{"compound": "TbNiAl2", "space_group": "Cmcm", "method": "DFT-r2SCAN", "phonon-limited resistivity at 300 K along the best direction in r2SCAN [μΩ cm]": 14.39, "ratio of the highest to the lowest resistivity by direction in r2SCAN": 2.19, "phonon-limited resistivity at 77 K by Ziman's formula in r2SCAN [μΩ cm]": 3.23, "rise of the phonon-limited resistivity with temperature at 300 K in r2SCAN [% per K]": 0.372, "Drude lifetime of the electrons at 300 K in r2SCAN [fs]": 14.5, "plasma energy in r2SCAN [eV]": 3.91}
{"compound": "K₂Ag₂Au intermetallic", "space_group": "Immm", "method": "DFT-r2SCAN", "phonon-limited resistivity at 300 K along the best direction in r2SCAN [μΩ cm]": 11.31, "ratio of the highest to the lowest resistivity by direction in r2SCAN": 3.86, "phonon-limited resistivity at 77 K by Ziman's formula in r2SCAN [μΩ cm]": 3.53, "rise of the phonon-limited resistivity with temperature at 300 K in r2SCAN [% per K]": 0.338, "Drude lifetime of the electrons at 300 K in r2SCAN [fs]": 19.1, "plasma energy in r2SCAN [eV]": 4.11}
{"compound": "zinc aluminum silicide ZnAl₆Si₂", "space_group": "C2/m", "method": "DFT-r2SCAN", "phonon-limited resistivity at 300 K along the best direction in r2SCAN [μΩ cm]": 7.09, "ratio of the highest to the lowest resistivity by direction in r2SCAN": 1.14, "phonon-limited resistivity at 77 K by Ziman's formula in r2SCAN [μΩ cm]": 0.99, "rise of the phonon-limited resistivity with temperature at 300 K in r2SCAN [% per K]": 0.376, "Drude lifetime of the electrons at 300 K in r2SCAN [fs]": 6.5, "plasma energy in r2SCAN [eV]": 10.08}
{"compound": "tetragonal SnP", "method": "DFT-r2SCAN", "phonon-limited resistivity at 300 K along the best direction in r2SCAN [μΩ cm]": 6.00, "ratio of the highest to the lowest resistivity by direction in r2SCAN": 8.04, "phonon-limited resistivity at 77 K by Ziman's formula in r2SCAN [μΩ cm]": 1.07, "rise of the phonon-limited resistivity with temperature at 300 K in r2SCAN [% per K]": 0.377, "Drude lifetime of the electrons at 300 K in r2SCAN [fs]": 10.6, "plasma energy in r2SCAN [eV]": 7.39}